DFT results

compound; case; theory; isotropic ¹⁷O HFCC [MHz]; anisotropic part b of the ¹⁷O hyperfine interaction (A∥ = a_iso + 2b) [MHz]; ¹⁷O quadrupolar coupling constant C_Q [MHz]; asymmetry parameter η; atomic spin population (Voronoi partitioning) [electrons]; spin-up minus spin-down s occupation in the atom's PAW sphere [electrons]
sapphire (aluminum oxide); gallium-copper pair (Ga(Al)–Cu(i)), charge +3, spin 1, about C1 symmetry, nucleus: O with 1 Cu at 1.90 Å, 3 Al at 1.90 to 2.11 Å and 1 Ga at 2.20 Å, 1.9 Å from the atom with the most spin; DFT-HSE06; -18.4; -15.5; -3.59; 0.83; 0.164; 0.006